1. CV2W (Cmcm, orthorhombic): WC (remark: doubtful: it includes the strain energy of another functional's geometry) ΔEf -0.30 eV atom⁻¹
2. BaNiGe2 (R-3m): MACE-MPA-0 (machine-learned potential) ΔEf -0.48 eV atom⁻¹
3. CaPd3Si2 (P6/mmm, hexagonal): r2SCAN+rVV10 (remark: doubtful: it includes the strain energy of another functional's geometry) ΔEf -0.75 eV atom⁻¹
4. AsBiBr2Ca8Te4 (C222, orthorhombic): r2SCAN ΔEf -1.79 eV atom⁻¹
5. Ag3Pd2 (R-3m, rhombohedral): PBEsol ΔEf -0.05 eV atom⁻¹
6. TiSiO4 (Cmmm): PBEsol ΔEf -2.93 eV atom⁻¹
7. GeMn5 (R32, rhombohedral): PBEsol (remark: not the ground state) ΔEf -0.04 eV atom⁻¹
8. Nb2O9Pb3Ti (P-3m1, trigonal): r2SCAN+rVV10 ΔEf -2.36 eV atom⁻¹